Calculated properties

1. cubic elemental tantalum [Im-3m, #229], suspended (110)-oriented film, 1.17 nm in thickness,, 5 atomic layers, with 6.5 Cl atoms/nm² adsorbed in an ordered layer on the top face: r2SCAN meta-GGA (remark: not checked against measurements) adsorption energy per Cl atom (against ½ Cl2, negative if bound, without zero-point energy) -3.39 eV